First-principles data

gaseous RhF, name: rhodium monofluoride; ωB97M-V//ωB97X-D3(BJ) (remark: the singlet is spin-contaminated, so the true gap may differ much); electronic energy of the singlet relative to the triplet 0.19 eV
gaseous CrCl3⁺, triplet, cation of: chromium trichloride; B2GP-PLYP-D3(BJ)//ωB97X-D3(BJ) (remark: the singlet is spin-contaminated, so the true gap is probably about twice this; spin-contaminated); electronic energy of the singlet relative to the triplet 0.32 eV
gaseous TaH, name: tantalum monohydride; B2GP-PLYP-D3(BJ)//ωB97X-D3(BJ) (remark: the singlet is spin-contaminated, so the true gap is probably about twice this; a ground state's spin is unsure); electronic energy of the singlet relative to the triplet 0.34 eV
gaseous SOCl⁻, triplet, anion of: chlorooxosulfur; PBE0-D3(BJ)//ωB97X-D3(BJ) (remark: a ground state's spin is unsure); electronic energy of the singlet relative to the triplet 0.05 eV
gaseous MoF3Cl, name: chlorotrifluoromolybdenum; B2GP-PLYP-D3(BJ)//ωB97X-D3(BJ) (remark: the singlet is spin-contaminated, so the true gap is probably about twice this); electronic energy of the singlet relative to the triplet 0.41 eV
gaseous Ta(NEt2), name: (diethylamido)tantalum; r²SCAN-D4//ωB97X-D3(BJ) (remark: the singlet is spin-contaminated, so the true gap is probably about twice this); electronic energy of the singlet relative to the triplet 0.28 eV
gaseous NiI⁺, triplet, cation of: nickel monoiodide; r²SCAN-D4//ωB97X-D3(BJ) (remark: the singlet is spin-contaminated, so the true gap is probably about twice this; a ground state's spin is unsure); electronic energy of the singlet relative to the triplet 0.55 eV
gaseous NiCl2(NMe3), name: dichloro(trimethylamine)nickel; r²SCAN-D4//ωB97X-D3(BJ) (remark: the singlet is spin-contaminated, so the true gap is probably about twice this); electronic energy of the singlet relative to the triplet 0.44 eV
gaseous Rh(O2CH), name: (formato)rhodium; r²SCAN-D4//ωB97X-D3(BJ) (remark: the singlet is spin-contaminated, so the true gap may differ much); electronic energy of the singlet relative to the triplet 0.39 eV
gaseous Ni(NH2)⁺, triplet, cation of: amidonickel; ωB97M-V//ωB97X-D3(BJ) (remark: the singlet is spin-contaminated, so the true gap is probably about twice this); electronic energy of the singlet relative to the triplet 0.24 eV
gaseous Sb(SiMe3), name: (trimethylsilyl)antimony; ωB97M-V//ωB97X-D3(BJ) (remark: the singlet is spin-contaminated, so the true gap is probably about twice this); electronic energy of the singlet relative to the triplet 0.25 eV
gaseous Mo(NtBu)(OH)⁻, triplet, anion of: (tert-butylimido)(hydroxo)molybdenum; B2GP-PLYP-D3(BJ)//ωB97X-D3(BJ) (remark: the singlet is spin-contaminated, so the true gap is probably about twice this; spin-contaminated); electronic energy of the singlet relative to the triplet 0.27 eV
gaseous SnCl⁻, triplet, anion of: tin monochloride; B2GP-PLYP-D3(BJ)//ωB97X-D3(BJ) (remark: the singlet is spin-contaminated, so the true gap is probably about twice this); electronic energy of the singlet relative to the triplet 0.23 eV
gaseous SO, name: sulfur monoxide; PBE0-D3(BJ)//ωB97X-D3(BJ) (remark: the singlet is spin-contaminated, so the true gap is probably about twice this); electronic energy of the singlet relative to the triplet 0.31 eV
gaseous As(NH2), name: amidoarsenic; B2GP-PLYP-D3(BJ)//ωB97X-D3(BJ) (remark: the singlet is spin-contaminated, so the true gap may differ much; a ground state's spin is unsure); electronic energy of the singlet relative to the triplet 0.13 eV
gaseous MoFCl2⁺, triplet, cation of: dichlorofluoromolybdenum; ωB97M-V//ωB97X-D3(BJ) (remark: the singlet is spin-contaminated, so the true gap is probably about twice this); electronic energy of the singlet relative to the triplet 0.24 eV
gaseous Hf(NCO)⁻, triplet, anion of: (isocyanato)hafnium; r²SCAN-D4//ωB97X-D3(BJ) (remark: the singlet is spin-contaminated, so the true gap is probably about twice this); electronic energy of the singlet relative to the triplet 0.13 eV
gaseous TiH⁻, triplet, anion of: titanium monohydride; r²SCAN-D4//ωB97X-D3(BJ) (remark: the singlet is spin-contaminated, so the true gap is probably about twice this); electronic energy of the singlet relative to the triplet 0.57 eV
gaseous RuH2F⁻, triplet, anion of: fluorodihydridoruthenium; B2GP-PLYP-D3(BJ)//ωB97X-D3(BJ) (remark: the singlet is spin-contaminated, so the true gap is probably about twice this); electronic energy of the singlet relative to the triplet 0.48 eV
gaseous RuMeCl2⁻, triplet, anion of: dichloro(methyl)ruthenium; B2GP-PLYP-D3(BJ)//ωB97X-D3(BJ) (remark: the singlet is spin-contaminated, so the true gap is probably about twice this); electronic energy of the singlet relative to the triplet 0.41 eV
gaseous Ni(O2CH)⁻, triplet, anion of: (formato)nickel; r²SCAN-D4//ωB97X-D3(BJ) (remark: the singlet is spin-contaminated, so the true gap is probably about twice this; a ground state's spin is unsure); electronic energy of the singlet relative to the triplet 0.22 eV
gaseous Zr(OEt)⁺, triplet, cation of: ethoxozirconium; B2GP-PLYP-D3(BJ)//ωB97X-D3(BJ) (remark: the singlet is spin-contaminated, so the true gap is probably about twice this); electronic energy of the singlet relative to the triplet 0.22 eV
gaseous WOCl⁺, triplet, cation of: chlorooxotungsten; PBE0-D3(BJ)//ωB97X-D3(BJ) (remark: the singlet is spin-contaminated, so the true gap is probably about twice this); electronic energy of the singlet relative to the triplet 0.34 eV
gaseous Si(NC4H8)⁻, triplet, anion of: (pyrrolidino)silicon; r²SCAN-D4//ωB97X-D3(BJ) (remark: the singlet is spin-contaminated, so the true gap may differ much; a ground state's spin is unsure); electronic energy of the singlet relative to the triplet 0.13 eV